Calculated properties

According to DFT-HSE06, Hf_Ti in TiNb₄WC₄ (P1̄, triclinic) (1 in 4) has a substitution energy of 0.4 eV. According to DFT-r2SCAN, Ca substituting for Ba in Ba2BiI (R-3m) (1 in 14) has a substitution energy of 0.6 eV. According to MS2, Pb substituting for Ga in GaAl5 (P-3m1) (1 in 4) (remark: doubtful: it includes the strain energy of another functional's geometry) has a substitution energy of 1.3 eV. According to r2SCAN+D3(BJ), N substituting for O (site 2 of 3) in GeS2O8 (C2/m) (1 in 24) has a substitution energy of 5.0 eV. At the DFT-r2SCAN level, Mg_Bi (next to 1 Sb and 5 Se) in Bi₃SbSe₃ (P2₁/m, monoclinic) (1 in 12) shows a substitution energy of -1.1 eV. According to DFT-r2SCAN, Pb substituting for Bi in Pd6ZnBi (P4/mmm) (1 in 4) has a substitution energy of 0.0 eV. At the rev-vdW-DF2 level, N_Se in Nb₅Se₄ (I4/m, tetragonal) (1 in 12) (remark: doubtful: it includes the strain energy of another functional's geometry) shows a substitution energy of 0.6 eV. According to DFT-HSE06, As_Bi in Pt₉In₂Bi (P4/mmm, tetragonal) (1 in 4) has a substitution energy of 0.3 eV. At the BEEF-vdW level, Ni substituting for Co in MnCoGa2 (P4/mmm) (1 in 8) (remark: doubtful: it includes the strain energy of another functional's geometry) shows a substitution energy of -0.3 eV. According to N12, Br substituting for Te in TaSiTe (P4/nmm) (1 in 8) (remark: doubtful: it includes the strain energy of another functional's geometry) has a substitution energy of 0.7 eV. At the DFT-HSE06 level, As_Sn (site 2 of 2) in SnSi₃ (P4̄m2, tetragonal) (1 in 6) shows a substitution energy of 0.2 eV. According to DFT-r2SCAN, Pb_Sn in Ta₆CoSn₂ (P31m, trigonal) (1 in 6) has a substitution energy of 1.1 eV.